{"formula": "polar orthorhombic (Pca21) HfO2 with Y on 6.25% of the cation sites and Ta on 6.25% of the cation sites", "case": "(001) film at -2% biaxial strain, one quasi-random Hf28Y2Ta2O64 cell, uniform polarization reversal with oxygen crossing the cation planes, through Pbcm", "xc": "HSE06 on r²SCAN+rVV10 geometries", "calculated band gap (at the transition state) [eV]": 5.28}
{"formula": "transition state of fluorine in-diffusion at the (111) surface of iridium", "case": "F at 1.7 atoms/nm², between the most stable on-surface site and the most stable site in the 2.15–4.3 Å subsurface region", "xc": "rev-vdW-DF2", "remark": "the saddle leads to a state with a displaced host atom", "largest displacement of a host atom [Å]": 4.11, "strain energy of the host lattice [eV]": 6.56}
{"formula": "hexagonal BN", "case": "Si dopant on a B site, at the measured lattice, charge 0, spin 1/2, about C3v symmetry, nucleus: B with 3 N at 1.44 to 1.45 Å, 4.4 Å from the atom with the most spin, mean of 3 alike", "xc": "PBEsol on HSE06 geometries", "isotropic ¹¹B hyperfine coupling a [MHz]": 0.18, "axial ¹¹B hyperfine coupling b (A∥ = a + 2b) [MHz]": 0.20, "quadrupole coupling eQVzz/h of ¹¹B [MHz]": 3.44, "net spin on the atom (in its Voronoi cell) [electrons]": 0.002}
{"formula": "extra germanium atom in organosilicate glass (SiCOH) in which every Si bears one methyl group", "case": "charge state 0, averaged over cells", "xc": "DD-PBE0 on r²SCAN geometries", "remark": "not checked against measurements; the glass is a bond-switching model; a lower path may be missing", "barrier to migrate 10 Å from its lowest site [eV]": 3.06}